- gaseous In(MeCp), name: (methylcyclopentadienyl)indium: binary-encounter-Bethe (BEB) theory on G0W0 levels//ωB97X-D3(BJ) (remark: not checked against measurements) electron energy at the ionization cross section maximum 70 eV
- gaseous SbMe2(NEtMe), name: (ethylmethylamido)dimethylantimony: binary-encounter-Bethe (BEB) theory on Hartree-Fock orbitals with an ωB97M-V threshold (remark: not checked against measurements) electron energy at the ionization cross section maximum 70 eV
- gaseous MgH(NEtMe), name: (ethylmethylamido)hydridomagnesium: binary-encounter-Bethe (BEB) theory on G0W0 levels//ωB97X-D3(BJ) (remark: not checked against measurements) electron energy at the ionization cross section maximum 67 eV
- gaseous SiFI2, name: fluorodiiodosilyl radical: binary-encounter-Bethe (BEB) theory on G0W0 levels//ωB97X-D3(BJ) (remark: not checked against measurements) electron energy at the ionization cross section maximum 59 eV
- gaseous ZnMe(OH), name: hydroxo(methyl)zinc: binary-encounter-Bethe (BEB) theory on G0W0 levels//ωB97X-D3(BJ) (remark: not checked against measurements) electron energy at the ionization cross section maximum 92 eV
- gaseous furan: binary-encounter-Bethe (BEB) theory on G0W0 levels//ωB97X-D3(BJ) (remark: not checked against measurements) electron energy at the ionization cross section maximum 78 eV
- gaseous SiEt(OMe)3, name: ethyltrimethoxysilane: binary-encounter-Bethe (BEB) theory on G0W0 levels//ωB97X-D3(BJ) (remark: not checked against measurements) electron energy at the ionization cross section maximum 80 eV
- gaseous GaOF, name: fluorooxogallium: binary-encounter-Bethe (BEB) theory on G0W0 levels//ωB97X-D3(BJ) (remark: not checked against measurements) electron energy at the ionization cross section maximum 100 eV
- gaseous SnCl4(NCMe), name: (acetonitrile)tetrachlorotin: binary-encounter-Bethe (BEB) theory on G0W0 levels//ωB97X-D3(BJ) (remark: not checked against measurements) electron energy at the ionization cross section maximum 69 eV
- gaseous GeCl3(OH), name: trichloro(hydroxy)germane: binary-encounter-Bethe (BEB) theory on G0W0 levels//ωB97X-D3(BJ) (remark: not checked against measurements) electron energy at the ionization cross section maximum 73 eV
- gaseous Bi(vinyl), name: vinylbismuth: binary-encounter-Bethe (BEB) theory on G0W0 levels//ωB97X-D3(BJ) (remark: not checked against measurements) electron energy at the ionization cross section maximum 57 eV
- gaseous CaH, name: calcium monohydride: binary-encounter-Bethe (BEB) theory on G0W0 levels//ωB97X-D3(BJ) (remark: not checked against measurements) electron energy at the ionization cross section maximum 31 eV
- gaseous Ge(NCO)4, name: tetrakis(isocyanato)germane: binary-encounter-Bethe (BEB) theory on G0W0 levels//ωB97X-D3(BJ) (remark: not checked against measurements) electron energy at the ionization cross section maximum 92 eV
- gaseous SbFBr2, name: dibromofluoroantimony: binary-encounter-Bethe (BEB) theory on G0W0 levels//ωB97X-D3(BJ) (remark: not checked against measurements) electron energy at the ionization cross section maximum 66 eV
- gaseous AsBr2, name: arsenic dibromide: binary-encounter-Bethe (BEB) theory on G0W0 levels//ωB97X-D3(BJ) (remark: not checked against measurements) electron energy at the ionization cross section maximum 58 eV
- gaseous SiMeCl2, name: dichloro(methyl)silicon: binary-encounter-Bethe (BEB) theory on G0W0 levels//ωB97X-D3(BJ) (remark: not checked against measurements) electron energy at the ionization cross section maximum 66 eV
- gaseous PMe2(NEtMe), name: (ethylmethylamino)dimethylphosphine: binary-encounter-Bethe (BEB) theory on Hartree-Fock orbitals with an ωB97M-V threshold (remark: not checked against measurements) electron energy at the ionization cross section maximum 72 eV
- gaseous GaFBr, name: bromofluorogallium: binary-encounter-Bethe (BEB) theory on G0W0 levels//ωB97X-D3(BJ) (remark: not checked against measurements) electron energy at the ionization cross section maximum 77 eV
- gaseous GeF2(OH)2, name: difluorodihydroxygermane: binary-encounter-Bethe (BEB) theory on G0W0 levels//ωB97X-D3(BJ) (remark: not checked against measurements) electron energy at the ionization cross section maximum 102 eV
- gaseous GeCl2(OMe), name: dichloro(methoxo)germanium: binary-encounter-Bethe (BEB) theory on G0W0 levels//ωB97X-D3(BJ) (remark: not checked against measurements) electron energy at the ionization cross section maximum 72 eV
- gaseous SnHCl, name: chlorohydridotin: binary-encounter-Bethe (BEB) theory on G0W0 levels//ωB97X-D3(BJ) (remark: not checked against measurements) electron energy at the ionization cross section maximum 56 eV
- gaseous GaH2Cl, name: chlorodihydridogallium: binary-encounter-Bethe (BEB) theory on G0W0 levels//ωB97X-D3(BJ) (remark: not checked against measurements) electron energy at the ionization cross section maximum 70 eV
- gaseous GaCl2(PH3), name: dichloro(phosphine)gallium: binary-encounter-Bethe (BEB) theory on G0W0 levels//ωB97X-D3(BJ) (remark: not checked against measurements) electron energy at the ionization cross section maximum 65 eV
- gaseous TeH(tBu), name: (tert-butyl)hydridotellurium: binary-encounter-Bethe (BEB) theory on G0W0 levels//ωB97X-D3(BJ) (remark: not checked against measurements) electron energy at the ionization cross section maximum 64 eV